Y<sub>4</sub>O<sub>2</sub>IBr<sub>3</sub> (Cm, No. 8)
functional: r²SCAN+D3(BJ)
excess enthalpy over a mechanical mixture of C2/m Y<sub>2</sub>OBr<sub>2</sub> and C2/m Y<sub>2</sub>OI<sub>2</sub>: 1.672 meV atom⁻¹

Ta<sub>6</sub>GeSe<sub>11</sub> (P3, No. 143), far configuration
functional: DFT (LDA)
density of states N(E) averaged over approximately E<sub>F</sub> ± 0.4 eV: 0.662 states/eV per atom

C3NH5Br (P-1), sheet, 2 layers
functional: HSE06+D3
calculated minimum direct energy gap: 4.951 eV

ZrPtS<sub>3</sub>Te (P3m1, No. 156), S-site As (site 3 of 3), 16.7% As doping
functional: DFT-HSE06
calculated gap between the highest occupied and lowest unoccupied levels: 0.000 eV

TaRh<sub>2</sub>(100) surface (Cmmm, No. 65), 7.8-Å-thick slab
functional: DFT (LDA)
workfunction: 4.58 eV

Hf<sub>2</sub>RuSi<sub>2</sub>(100) surface (P4/mbm, No. 127), 15.6-Å-thick slab
functional: DFT-HSE06
density of states N(E) averaged over approximately E<sub>F</sub> ± 0.2 eV: 0.368 states/eV per atom

Sc<sub>2</sub>TiPt<sub>9</sub> (P4/mmm, No. 123), neutral Sc vacancy, cell size N<sub>atoms</sub> = 24
functional: DFT-PBEsol
density of states N(E) averaged over approximately E<sub>F</sub> ± 0.4 eV: 0.672 states/eV per atom

La<sub>2</sub>YRh<sub>4</sub>Sb<sub>3</sub> (P-4m2, No. 115), neutral Rh self-interstitial, 30-atom supercell, referenced to the pure elements
functional: DFT-HSE06
remark: doubtful: it includes the strain energy of another functional's geometry
E<sub>form</sub>: -0.81 eV

PdAuSn<sub>4</sub> (P4/mmm, No. 123), Sn-site Cd, 6.25% Cd doping
functional: r²SCAN+SOC
density of states N(E) averaged over approximately E<sub>F</sub> ± 0.4 eV: 0.380 states/eV per atom

Y<sub>5</sub>Sc<sub>3</sub>C<sub>2</sub>N<sub>2</sub>S<sub>4</sub> (Cm, No. 8)
functional: DFT (LDA)
density of states N(E) averaged over approximately E<sub>F</sub> ± 0.4 eV: 0.248 states/eV per atom

AlOCl (Pca2<sub>1</sub>, No. 29), atomically thin sheet, 1L
functional: rMS-RPBEl
CBM depth below vacuum: 3.12 eV

CuZn<sub>2</sub>AlS<sub>4</sub> (I-42m, No. 121), Al-site Pb, 1 out of 5
functional: r²SCAN+rVV10
total spin magnetic moment of the cell: 1 Bohr magnetons
maximum local spin moment: 0.131 Bohr magnetons

TaSi2 (P3212)
functional: DFT-HSE06
density of states N(E) averaged over approximately E<sub>F</sub> ± 0.4 eV: 0.247 states/eV per atom

BaSb (P-62m, No. 189), Ba-site La (site 2 of 2), 1 out of 18
functional: DFT-r2SCAN
remark: doubtful
ΔE<sub>sub</sub>: 0.12 eV

MgLa<sub>2</sub>HfO<sub>6</sub>, slab cut parallel to the (11-20) plane, thickness ≈ 11 Å, S substituted for the outermost O
functional: DFT-r2SCAN
CBM depth below vacuum: 3.75 eV

K2PuCl6 (C2/m), (110) surface, 11.7 Å film
functional: TASK
net spin moment: 0.44 μB per atom

CaPd<sub>2</sub>InGa(100) surface (P4/nmm, No. 129), 6.5-Å-thick slab
functional: DFT-r2SCAN
⟨d<sub>NN</sub>⟩: 2.622 Å
geometric slab thickness excluding atomic radii: 4.718 Å
minimum distance between any two atoms: 2.421 Å

W3B2 (P4/mbm)
functional: PET-MAD-S 1.6 (machine-learned potential)
Hill-averaged shear modulus G<sub>H</sub>: 158.5 GPa
Young's modulus (Voigt–Reuss–Hill average): 399.5 GPa
elastic modulus C<sub>11</sub>: 473.3 GPa
elastic modulus C<sub>12</sub>: 169.0 GPa
elastic modulus C<sub>13</sub>: 187.7 GPa
elastic modulus C<sub>33</sub>: 466.8 GPa

Pt<sub>2</sub>AuCu<sub>3</sub>Pd<sub>2</sub> (Fmmm, No. 69)
functional: PET-OMAD-S (machine-learned potential)
formation energy from the elements: -0.07 eV atom⁻¹

Cu4Al4S4Te3Se (Pm)
functional: PET-MAD-S 1.6 (machine-learned potential)
v<sub>t</sub> (polycrystal): 2.483 km/s
Debye characteristic temperature from elastic data: 295.2 K

PdAuSb4 (P4/mmm)
functional: LDA (VWN)+SOC
density of states N(E) averaged over approximately E<sub>F</sub> ± 0.4 eV: 0.376 states/eV per atom

CdZn<sub>4</sub>S<sub>3</sub>Se<sub>2</sub> (I-4m2, No. 119)
functional: PET-OMat-S (machine-learned potential)
bulk modulus B: 60 GPa

Nb6WRh (I4/mmm), (100) surface, 6.8 Å film
functional: rev-vdW-DF2
workfunction: 4.78 eV

GdAlO3 perovskite (Pnma), (100) surface, 10.6 Å film
functional: DFT-PBEsol
surface energy γ: 1.56 J/m2